Simulation summary

crystal & case & theory & remark & isotropic hyperfine coupling constant A_iso of the 61Ni nucleus with the most spin density, charge state +1 [MHz] \\
\hline
Ni on Si's site near the interface of pseudomorphic Si0.75Ge0.25 on Si(001) & 1.9 Å into the Si from interface 1, at a site bonded to 4 Si & HSE06 & one site in one model; this method missed its lab check & 18.2 \\